Computed values

We ran PW6B95-D3(BJ)//ωB97X-D3(BJ) on the protolytic elimination of HN(CH₃)₂ from SiH₃N(CH₃)₂ + CH₃SH to form SiH₃SCH₃ in the gas phase (remark: the same calculation in ωB97M-V missed its lab check on activation energies; part of the path wasn't followed, so the barrier may be higher) and found that its ΔH‡(298 K) relative to separated reactants on the singlet surface is 63.6 kJ mol⁻¹.